TiHfSSe<sub>3</sub> [Pm] | r2SCAN+rVV10 | mean atomic volume: 23.0 Å^3/atom
C<sub>2</sub>H<sub>6</sub>IAs [Pbca], keeping the C<sub>2</sub>H<sub>6</sub>ISb lattice | HSE06+D3 | calculated VBM–CBM gap: 4.01 eV
Pt<sub>2</sub>YGe<sub>2</sub> [P4/nmm], at a pressure of 3 GPa | rev-vdW-DF2 | density of states within about 0.2 eV of the Fermi energy: 0.531 states/eV per atom
Hf<sub>2</sub>CaBa<sub>3</sub>O<sub>8</sub> [P-3m1] | HSE06 hybrid DFT | calculated direct gap E<sub>g</sub>,dir: 5.235 eV
FeOsSrSe<sub>6</sub> [P-31m] | mBEEF (remark: not the ground state; doubtful: the cells may differ in a second way, such as a distortion that only some of them made, so their differences needn't come from the stated change) | total magnetic moment per atom: 0.29 μB/atom
Ni<sub>3</sub>P<sub>2</sub> [P-4m2] | optB86b-vdW (remark: doubtful: it includes the strain energy of another functional's geometry) | ΔH<sub>f</sub>: -0.40 eV per atom
Pb7S6Te [R-3m] | r2SCAN meta-GGA | lattice constant a: 4.281 Å | c-axis length: 73.33 Å | D<sub>calc</sub>: 7.579 g/cm³ | avg. NN distance r<sub>NN</sub>: 3.010 Å
IrTi [Pmma] | DFT (PBEsol) | ΔH<sub>f</sub>: -0.84 eV per atom
CaInCuS3 [Cmcm] | HSE06 hybrid DFT | calculated VBM–CBM gap: 1.70 eV
AlPtMn [P6<sub>3</sub>/mmc] | HSE06 hybrid DFT | density of states within about 0.2 eV of the Fermi energy: 0.247 states/eV per atom | spin polarization around the Fermi energy: -2.26 % | maximum local spin moment: 4.137 μB
AlNi<sub>4</sub>Sc<sub>2</sub>Si<sub>3</sub> [P-4m2] | PBEsol+SOC | density of states within about 0.2 eV of the Fermi energy: 0.577 states/eV per atom
SnAuZr [P6<sub>3</sub>/mmc] | r2SCAN meta-GGA | D<sub>calc</sub>: 10.97 g/cm³ | avg. NN distance r<sub>NN</sub>: 2.862 Å | lattice constant a: 4.703 Å | c-axis length: 6.430 Å | shortest interatomic distance involving Au: 2.716 Å